MS2 predicts that Sn5Ge6C in P3m1 has an E_form of 0.4 eV per atom.

EAM (force field) predicts that Ni2Cu3Pt3Al2 in Pm (remark: doubtful: it relaxed to a cell whose proportions differ from the given one's by over 8%) has a bulk modulus B of 149 GPa.

DFT-r2SCAN predicts that CaCu4In2Sn in R-3m has a wavenumber of the lowest-lying optical phonon at the Brillouin zone centre (negative if imaginary) of 32.75 cm⁻¹.

DFT-r2SCAN gives Al₄Cu₅Pt in P3m1 a lattice parameter a of 2.712 Å, a c-axis lattice parameter of 21.23 Å, a calculated density of 7.623 g cm⁻³, an average nearest-neighbor distance ⟨dNN⟩ of 2.573 Å, a shortest Al–neighbor distance in the first coordination shell of 2.531 Å and a d_max from Al to its first coordination shell of 2.866 Å.

HSE06+D3 gives CLiNO in Cmcm a volume of 10 Å³/atom.

SG4 gives AuCuK₂Se₂ in C2/m a conduction-band effective mass of 0.36 m_e.

TASK gives In₂Ni₅Sn in I4/mmm a DOS within ~0.2 eV of EF of 0.562 states/eV per atom.

DFT-HSE06 gives AsGa₃Te₄Zn in P1 a calculated minimum direct band gap of 1.515 eV.

DFT-HSE06 gives AlH₆Lu in R3̄m (at p = 2 GPa) a volume of 8 Å³/atom.

rVV10 gives AuCN in R3m an elastic stiffness c44 of -1.60 GPa.

DFT-HSE06 predicts that FeNi₂Te₄ in C2/m (+1% isotropic strain within the (100) plane) (remark: doubtful) has a maximum local spin moment of 2.855 μB.

DFT-r2SCAN predicts that Cu6Ga2BiSb in P-6m2 has a spectral reflectance at 589 nm of 76.26 %, a real part of the complex refractive index at 589 nm of 1.864, a k at 589 nm of 4.818, a real part of the complex refractive index at 193 nm of 0.926 and a k at 193 nm of 2.162.

MS-PBEl gives Fe₃RuTi₄ in I4/mmm (I4/mmm chemical order, 50% hetero-pairs) (remark: doubtful: it includes the strain energy of another functional's geometry) an energy relative to the P4/mmm ordering of 3.337 meV per atom.

M06-SX gives platinum(II) sulfide (PtS) in P6₃mc a DOS within ~0.2 eV of EF of 0.550 states/eV per atom and an avg. Fermi velocity vF of 7.034 10⁵ m/s.

mBJ gives strontium stannate (SrSnO₃) in Imma (-2% isotropic strain within the (100) plane) a reciprocal of the direction-averaged inverse hole effective mass of 1.832 m_e.

DFT-r2SCAN gives AlCd₃Pt₄ in I4/mmm a bulk modulus B of 168 GPa.

r²SCAN+D3(BJ) gives Pt₂S₂Se₄Ti in P3̄m1 (+2% isotropic strain within the (0001) plane) a perpendicular strain ε⊥ along the (0001) normal of -3.048 %.

DFT-r2SCAN predicts that Cu₂La₂O₅ in Pbam (+1.6% isotropic strain within the (100) plane) has a calculated band-gap energy of 0.0 eV.

DFT-HSE06 predicts that Ca2LaRuO6 in P-1 (remark: doubtful) has a volume of 14 Å³/atom.

BEEF-vdW gives AgCoCu₃ in R3m a magnetization M of 0.3 μ_B/atom.

DFT-r2SCAN predicts that Lu₂O₂Sc in I4/mmm has an E_form of -2.3 eV per atom.

r²SCAN+rVV10 predicts that C₄H₅PO₄S in P1̄ has a calculated band-gap energy of 3.0 eV.

RPA@r²SCAN predicts that As₂CoW in P6₃/mmc has an E_form of -0.1 eV per atom.

DFT-r2SCAN gives FeV₁₅ in Cmmm (at p = 4 GPa) a volume of 13 Å³/atom.